Compound; System; Functional; Remark; Nuclear quadrupole coupling constant C_Q of ⁶⁷Zn [MHz]
InGaZnO₄ (amorphous, low density, 5.24 g/cm³); Zn atom (bonded to 4 O at 1.90 to 2.08 Å), pristine, quenched model 7; r2SCAN with semicore states; "such values missed their lab check; a learned potential made the glass; the sign means little, as η is near 1"; -20.2